Calculated properties

LDA run on Ta2PdN3Br3 [Cm], 2D form, 1 layer finished: heat of formation = -0.86 eV/atom
PBE+D3 run on MgGePAs [R3m] (remark: doubtful: it includes the strain energy of another functional's geometry) finished: heat of formation = -0.13 eV/atom
LDA run on V3B4 [Immm] (remark: doubtful: it includes the strain energy of another functional's geometry) finished: heat of formation = -0.88 eV/atom; vs expt.: formation enthalpy = -486.6 kJ/mol (298 K)
r2SCAN run on TiHfN2 [P-3m1] (remark: doubtful: it includes the strain energy of another functional's geometry) finished: heat of formation = -1.65 eV/atom